r2SCAN meta-GGA run on YZnIn₂ in P4/mmm finished: crystal density = 7.125 g/cc, nearest-neighbor distance averaged over all atoms = 3.162 Å, cell parameter a = 4.471 Å, unit cell dimension c = 4.476 Å, average Y-site bond length (12 nearest neighbors) = 3.163 Å
r2SCAN meta-GGA run on silver tetrathiophosphate in I4̄2m finished: crystal density = 4.617 g/cc, nearest-neighbor distance averaged over all atoms = 2.248 Å, cell parameter a = 5.667 Å, unit cell dimension c = 10.81 Å, average Ag-site bond length (4 nearest neighbors) = 2.557 Å